α-cristobalite SiO2(101) with 4.9 single silanols per nm², band of the O-H stretch of weakly hydrogen-bonded OH bonded to In and Si (one mode per cell) at the reacting site before the step In-O-H* + HfCl4 → In-O-HfCl3* + HCl (earlier: InMe3 binds at O-H and loses Me as CH4, then H2O replaces the grafted group's Me with OH, releasing CH4 (twice)), 1.6 nm² cell by GGA-PBEsol (remark: such values missed their lab check in r2SCAN+rVV10) -> harmonic frequency 3124 cm-1
Ru(0001) with hcp-site O at one-quarter-monolayer coverage in a (2×2) arrangement, band of the C-C stretch of CH bonded to two C and Ru (mixed with the bend of CH bonded to two C and Ru; the highest in wavenumber of 3 such; 3 modes per cell) at the reacting site after the step RuCp2 → C10H9Ru* + H* (RuCp2 dissociates at a C-H bond of a ring), 1.0 nm² per periodic cell by GGA-PBEsol (remark: such values missed their lab check in r2SCAN+rVV10; the product may have lower forms) -> intensity-weighted mean harmonic frequency 1357 cm-1
(0001)-oriented α-Al₂O₃ with a hydroxylated surface (15.3 bridging OH sites/nm²), band of the symmetric C-H stretch of CH3 bonded to Si (3 modes per cell) at the reacting site before the step O-SiMe3* + TiCl4 → O-TiCl3* + SiMe3Cl (earlier: SiMe3(NMe2) binds at O-H and loses NMe2 as HNMe2), 1.4 nm² per periodic cell by rev-vdW-DF2 (remark: such values missed their lab check in r2SCAN+rVV10) -> intensity-weighted mean harmonic frequency 2922 cm-1
β-Si₃N₄(0001) with surface densities of 6.0 nm⁻² for NH₂ and 6.0 nm⁻² for NH, loss peak (mostly the N-H stretch of weakly hydrogen-bonded NH bonded to two Si) in the infrared difference spectrum (after less before, reacting groups only, field normal to the surface, 20 cm-1 line width) of the step N-H* + B2H6 → N-B2H5* + H2, 1.5 nm² per periodic cell by r2SCAN+rVV10 (remark: such values missed their lab check in r2SCAN+rVV10; the product may have lower forms) -> harmonic frequency 3395 cm-1
otherwise H-passivated (110) surface of Si, band of the bend of GeH bonded to Ge and two Si (2 modes per cell) at the reacting site after the step GeH4(g) → GeH3* + H* (at two bonded surface atoms (bare Ge and bare Ge)), 1.3 nm² per periodic cell by rev-vdW-DF2 (remark: the product may have lower forms) -> intensity-weighted mean harmonic frequency 556 cm-1
4H-SiC [P6₃mc], Mg-Si pair (Mg(Si)–Si(C)), 4H polytype, charge -1, C3v symmetry, local vibrational mode: the 2nd highest of 4, mostly of atoms other than the defect's Mg, 2-fold degenerate, in a phonon gap by PBEsol at r2SCAN's lattice (remark: its lab check passed, but had no case like this) -> harmonic vibrational frequency 693 cm-1
amorphous InGaZnO4 with 6.9 OH per nm², band of the wag of SiH2 bonded to two O (mixed with the antisymmetric Si-O stretch of O bonded to Ga and Si; one mode per cell) at the reacting site after the step O-H* + O-SiH2(NHtBu)* → (O)2SiH2* + tBuNH2 (earlier: SiH2(NHtBu)2 binds at O-H and loses NHtBu as tBuNH2), 1.2 nm² cell by GGA-PBEsol (remark: such values missed their lab check in r2SCAN+rVV10; one small patch, and a learned potential made the glass; the product may have lower forms) -> harmonic frequency 890 cm-1
hexagonal GaN, B-Be pair (B(Ga)–Beᵢ), charge 0, C1 but nearly Cs symmetry, local vibrational mode: the highest of 13, mainly a stretch of N-B by PBEsol at r2SCAN's lattice -> harmonic vibrational frequency 1172 cm-1